Calculated properties

Compound  Symmetry  Functional  Calculated energy gap [eV]
LiLuZnP2  P3m1  HSE06  1.14
Be2B2O5  P21  r²SCANh  9.87
half-Heusler LiMgAs  -  HSE06  1.94
tetragonal lead tellurite  -  DD-RSH-CAM with spin-orbit coupling  4.39